DFT results

BaSrTi₂O₆ (barium strontium titanium oxide) in R3m, ε_biax = -3% in the (0001) plane, all other strains zero / rigid-ion Morse (force field) (remark: doubtful) / energy relative to the unstrained cell: 31.65 meV/atom / mean in-plane stress, positive in tension: -14.63 GPa
Ba₃ZrTi₂O₉ (barium zirconium titanium oxide) in Pmm2, +1% uniaxial strain parallel to [001] / rigid-ion Morse (force field) (remark: doubtful) / energy relative to the unstrained cell: 0.893 meV/atom / uniaxial stress, positive in tension: 2.107 GPa
Ga₆SbBi₅ in Pmm2, +2.4% uniaxial strain parallel to [100] / MACE-MPA-0 (machine-learned potential) / energy relative to the unstrained cell: 2.986 meV/atom / uniaxial stress, positive in tension: 1.215 GPa
Hf₃ZrO₈ (hafnium zirconium oxide) in Amm2, -1.6% uniaxial strain parallel to [100] / PBEsol / energy relative to the unstrained cell: 2.212 meV/atom / uniaxial stress, positive in tension: -3.985 GPa
Ba₂CaHf₃O₉ (barium calcium hafnium oxide) in Amm2, +1.2% uniaxial strain parallel to [100] / PET-OMAD-S (machine-learned potential) / energy relative to the unstrained cell: 1.743 meV/atom / uniaxial stress, positive in tension: 3.287 GPa
PbAlS₂F in P4/mmm, under +4.5% shear between [001] and [100] / PET-MAD-S 1.6 (machine-learned potential) / energy relative to the unstrained cell: 6.442 meV/atom / shear stress: 2.624 GPa
NbMoO₅ (niobium molybdenum oxide) in Amm2, -1.5% uniaxial strain parallel to [001] / SevenNet-0 (machine-learned potential) / energy relative to the unstrained cell: 1.933 meV/atom / uniaxial stress, positive in tension: -2.913 GPa
Ba₂SrTi₃O₉ (barium strontium titanium oxide) in Cmmm, +2% isotropic strain within the (001) plane / PBEsol / energy relative to the unstrained cell: 9.994 meV/atom / mean in-plane stress, positive in tension: 6.540 GPa
AgIn in P4/mmm, -1% biaxial strain in the (100) plane / PET-OMat-S (machine-learned potential) / energy relative to the unstrained cell: 0.148 meV/atom / mean in-plane stress, positive in tension: -0.096 GPa
O3-NaCoO₂ in R3̄m, -3% uniaxial strain parallel to [0001] / PBEsol / energy relative to the unstrained cell: 5.564 meV/atom / uniaxial stress, positive in tension: -6.106 GPa
Mn-Fe-Ni compound MnFeNi₆ in P4/mmm, ε_biax = +2.4% in the (110) plane, all other strains zero / MEAM (force field) / energy relative to the unstrained cell: 15.99 meV/atom / mean in-plane stress, positive in tension: 8.900 GPa
theta-TaN in P6̄m2, ε_biax = +1.5% in the (0001) plane, all other strains zero / SevenNet-0 (machine-learned potential) / energy relative to the unstrained cell: 10.54 meV/atom / mean in-plane stress, positive in tension: 10.01 GPa